{"formula": "AlPd6Hf", "sg": "P4/mmm, no. 123", "xc": "r²SCAN", "mean density of states in a window of roughly ±0.4 eV centred on EF [states/eV per atom]": 0.407}
{"formula": "CoScC2", "sg": "P4/nmm, no. 129", "xc": "LDA", "calculated Eg [eV]": 0.00}
{"formula": "Cu4PdPt5", "sg": "P4/mmm, no. 123", "case": "(110) face, slab thickness = 7.7 Å", "xc": "optB88-vdW", "remark": "doubtful: it includes the strain energy of another functional's geometry", "surface energy σ [J/m2]": 1.95}
{"formula": "GaCuSrN", "sg": "P4/nmm, no. 129", "case": "neutral nitrogen-on-gallium antisite, 32-atom supercell, referenced to the pure elements", "xc": "PET-OMat-S (machine-learned potential)", "E_form [eV]": 1.64}
{"formula": "Sc7Co2Se2", "sg": "Imm2", "case": "(010) surface, 6.9 Å film", "xc": "GGA-PBEsol", "mean density of states in a window of roughly ±0.2 eV centred on EF [states/eV per atom]": 1.220}
{"formula": "Pd2B", "sg": "Pnnm, no. 58", "case": "substitutional gallium impurity at the boron site, sublattice concentration 1/8", "xc": "optB88-vdW", "mean density of states in a window of roughly ±0.4 eV centred on EF [states/eV per atom]": 0.275}
{"formula": "Pd2PtTi", "sg": "P4/mmm, no. 123", "xc": "GGA-PBEsol", "remark": "doubtful: the average over energy may be far from the value at the Fermi level itself, and can even change the other way", "mean density of states in a window of roughly ±0.4 eV centred on EF [states/eV per atom]": 0.696}
{"formula": "Ga2AuSe4", "sg": "P-42m, no. 111", "case": "substitutional germanium impurity at the gallium site, sublattice concentration 1/8", "xc": "HSE12s", "mean density of states in a window of roughly ±0.4 eV centred on EF [states/eV per atom]": 0.377}